RbSiF5 [P4/mmm] was studied in r2SCAN+rVV10, where its calculated bandgap energy equals 7.8 eV. Within PBE, ordered Na0.5Li0.5VCl3 [No. 149] is found to have a net magnetic moment μ of 0.0 μ_B/atom.